Calculated properties

| Compound | Space group | Method | Result |
|---|---|---|---|
| Fr2NaMo3F12 | R-3m | HSE06 | calculated energy gap 3.48 eV |
| tetragonal BiCu3Pd4 | P4/mmm | r2SCAN | average interband dielectric loss factor ε″ over the 800–2500 nm band 43 |
| cubic ZnFe4Sc | F-43m | r2SCAN | ε2^inter(0.5 eV) 69; ε2^inter(0.75 eV) 76; ε2^inter(1 eV) 50; ε2^inter(1.25 eV) 35; ε2^inter(1.5 eV) 32; ε2^inter(2 eV) 17 |
| triclinic C16H8S4Se4 | P-1 | r²SCAN+rVV10 | bulk/shear modulus ratio 1.94; longitudinal speed of sound 2.95 km/s; sound velocity vT (shear mode) 1.63 km/s; average sound speed v_avg 1.81 km/s; Debye temp. 221 K; minimal lattice thermal conductivity (k_min) 0.58 W/(m K) |
| Pb5Ge3O11 | P3 | r2SCAN | me* (DOS) 6.7 mₑ; electron effective density of states (Nc) at 300 K 4.4e+20 cm^-3; gap to the next-higher conduction band 0.20 eV; hole effective mass 18 mₑ; mh* (DOS) 6.6 mₑ; effective density of states in the valence band at 300 K 4.3e+20 cm^-3 |
| C6HCl4NO2 | P-1 | r²SCAN+rVV10 | occupation n_2p per C atom 2.4; mean energy of the filled carbon 2p states measured from the valence band edge -5.23 eV; occupation n_1s per H atom 0.6; mean energy of the filled hydrogen 1s states measured from the valence band edge -5.68 eV; occupation n_2p per O atom 4.3; mean energy of the filled oxygen 2p states measured from the valence band edge -4.12 eV |
| trigonal TiCaSeO6 | P-31c | r2SCAN | electron effective mass m* 1.20 mₑ |
| tetragonal SnLa2Se | I4_1/amd | r²SCAN+rVV10 | CIELAB lightness 66; CIE 1976 a* coordinate -2; b* 2; chroma in the CIE L*a*b* colour space 3 |